Computed values

Crystal & Space group & Method & Optical reflectivity R at 450 nm [%] & Optical reflectivity R at 550 nm [%] & Optical reflectivity R at 633 nm [%] & Optical reflectivity R at 650 nm [%] \\
\hline
Ru2TiSn & #123 & r²SCAN & 54 & 54 & 51 & 51 \\
Zr6Zn5In & #71 & r²SCAN & 54 & 55 & 56 & 55 \\
Zr3Ir2In3 & #189 & r²SCAN & 53 & 59 & 57 & 58 \\
La2ScAl2 & #127 & r²SCAN & 51 & 53 & 50 & 50 \\
Sr4AgZn3 & #25 & r²SCAN & 55 & 67 & 68 & 70 \\
La2Mg4NiAu & #38 & r²SCAN & 61 & 64 & 63 & 63 \\
SrPdGa & #57 & r²SCAN & 56 & 62 & 62 & 61 \\
IrIn2Sn & #63 & r²SCAN & 54 & 57 & 58 & 58 \\
Mg4Pd5Al & #123 & r²SCAN & 46 & 61 & 71 & 73 \\
TaVNi & Amm2 & r²SCAN & 59 & 57 & 61 & 62 \\
Mg5Pd6P & Cmmm & r²SCAN & 45 & 52 & 60 & 62 \\
SrPdInGa & #160 & r²SCAN & 32 & 56 & 58 & 60 \\
Sc3As2Te & #139 & r²SCAN & 37 & 36 & 34 & 34 \\
YAu8Al2 & C2/m & r²SCAN & 61 & 64 & 66 & 66 \\
Y2RhP & #38 & r²SCAN & 46 & 47 & 46 & 46 \\
SrNi2Ga2 & #70 & r²SCAN & 49 & 49 & 57 & 58 \\